DFT results

Formula, Space group, Theory, Remark, Result
YGaScInN4, Pmm2, GGA-PBE, -, mean separation ⟨d⟩ between gallium and its 6 closest neighbors 2.246 Å
ordered Al0.25Ga0.75H3, "R-3m, No. 166", GGA-PBE, doubtful, mean separation ⟨d⟩ between gallium and its 6 closest neighbors 1.750 Å
ordered Sc0.6Ga0.4N, "C2/m, No. 12", GGA-PBE, -, mean separation ⟨d⟩ between gallium and its 6 closest neighbors 2.197 Å
Sc3Al2GaN6, "C2/m, No. 12", GGA-PBE, -, mean separation ⟨d⟩ between gallium and its 6 closest neighbors 2.160 Å; mean separation ⟨d⟩ between aluminum and its 6 closest neighbors 2.108 Å
ordered Sc0.75In0.125Ga0.125N, "Immm, No. 71", DFT-LDA, -, mean separation ⟨d⟩ between gallium and its 6 closest neighbors 2.202 Å
ordered Sc0.5Ga0.375Al0.125N, "Cm, No. 8", GGA-PBEsol, -, mean separation ⟨d⟩ between gallium and its 6 closest neighbors 2.144 Å
Sc4In2YGaN8, Immm, GGA-PBE, -, mean separation ⟨d⟩ between gallium and its 6 closest neighbors 2.241 Å
ordered Al0.5Ga0.5H3, "Imma, No. 74", GGA-PBE, doubtful, mean separation ⟨d⟩ between gallium and its 6 closest neighbors 1.746 Å
ordered Sc0.4In0.2Al0.2Ga0.2N, "Imm2, No. 44", GGA-PBEsol, -, mean separation ⟨d⟩ between gallium and its 6 closest neighbors 2.159 Å
ordered Sc0.5Ga0.5N, "C2, No. 5", GGA-PBE, -, mean separation ⟨d⟩ between gallium and its 6 closest neighbors 2.186 Å
Y3In2Ga2AlN8, "C222, No. 21", GGA-PBEsol, -, mean separation ⟨d⟩ between gallium and its 6 closest neighbors 2.296 Å
CuGaW2O8, "C2/c, No. 15", r²SCAN, -, mean separation ⟨d⟩ between gallium and its 6 closest neighbors 1.987 Å